1. α-quartz SiO₂, B_Si, charge +1, spin 1, about C2 symmetry, nucleus: O with 1 B at 1.47 Å and 1 Si at 1.69 Å, with the most spin, mean of 2 alike: HSE06 (remark: a lower, rearranged state exists; HSE06, which gave the structure, may spread the hole too far) isotropic part of the ¹⁷O hyperfine tensor -21.2 MHz, anisotropic ¹⁷O hyperfine coupling constant b (A∥ = a + 2b) -46.1 MHz, ¹⁷O quadrupole coupling constant 9.61 MHz, asymmetry parameter η 0.71, local spin population from Voronoi analysis 0.573 electrons, integrated s spin density inside the atomic PAW sphere 0.010 electrons
2. m-HfO₂, Cr_Hf, charge -1, spin 3/2, about C1 symmetry, nucleus: O with 1 Cr at 1.92 Å and 2 Hf at 2.02 to 2.11 Å, 1.92 Å from the atom with the most spin: HSE06 isotropic part of the ¹⁷O hyperfine tensor 3.54 MHz, anisotropic ¹⁷O hyperfine coupling constant b (A∥ = a + 2b) 1.83 MHz, ¹⁷O quadrupole coupling constant -2.16 MHz, asymmetry parameter η 0.48, local spin population from Voronoi analysis 0.025 electrons, integrated s spin density inside the atomic PAW sphere -0.001 electrons